{"formula": "the reactant complex of the gas-phase ligand exchange RhHCl2 + AlH3 → RhH2Cl + AlH2Cl", "case": "triplet", "xc": "ωB97X-D3(BJ)", "Nα − Nβ on the first reactant fragment": 1.76}
{"formula": "transition state of the gas-phase ligand exchange Ni(Me-amd)2 + AlH3 → NiH(Me-amd) + AlH2(Me-amd)", "case": "triplet path, step 2 of 2; Me-amd: N,N'-dimethylacetamidinate", "xc": "ωB97X-D3(BJ)", "Nα − Nβ on the first reactant fragment": 1.82}